Computed values

crystal & system & functional & remark & result \\
\hline
α-Ga$_{2}$O$_{3}$ & N$_{O}$ center & r2SCAN & this charge state isn't settled & N site-projected magnetic moment inside the PAW augmentation sphere, defect charge 0 0.54 μ_B \\
monoclinic O$_{2}$Zr & N$_{O}$ center, on the 4e site with 3 Zr + 1 O neighbours at a mean 2.21 Å & r2SCAN & the spin is unsure & N site-projected magnetic moment inside the PAW augmentation sphere, defect charge +2 0.50 μ_B; N site-projected magnetic moment inside the PAW augmentation sphere, defect charge 0 0.52 μ_B \\